Calculated properties

Formula	Symmetry	Theory	Result
V2CS2	P-3m1	r²SCAN+rVV10	total magnetic moment per atom 0.00 μB per atom
vacancy on a four-coordinated site in ZrO2 for Δμ(O) = −2 eV	-	VASP (HSE06 single points, Freysoldt)	first-electron relaxation energy 1.25 eV; optical ionization energy of the first trapped electron 3.23 eV; binding energy (BE) 0.000 eV